HSE predicts that InZn2Ca (P4/mmm, no. 123) has a bulk modulus K of 41 GPa.
SevenNet-l3i5 (machine-learned potential) gives K6B2Sb3As (P1, no. 1) a bulk modulus K of 13 GPa.
PET-OMat-S (machine-learned potential) gives CdHg3Se2Te2 (Cmm2) a bulk modulus K of 36 GPa.
MACE-MPA-0 (machine-learned potential) predicts that Sn5InNi6 (R32, no. 155) has a bulk modulus K of 98 GPa.
PET-MAD-S 1.6 (machine-learned potential) predicts that Pb3S2Se (P-3m1, no. 164) has a bulk modulus K of 53 GPa.
PET-OMat-S (machine-learned potential) predicts that ZnLa3N (P4/mmm, no. 123) has a bulk modulus K of 53 GPa.
GGA-PBEsol gives PdPtHf2 (Cmmm, no. 65) (remark: doubtful: it relaxed to a cell whose proportions differ from the given one's by over 8%) a bulk modulus K of 185 GPa.
PET-MAD-S 1.6 (machine-learned potential) gives KLaTe2 (R-3m) a bulk modulus K of 25 GPa.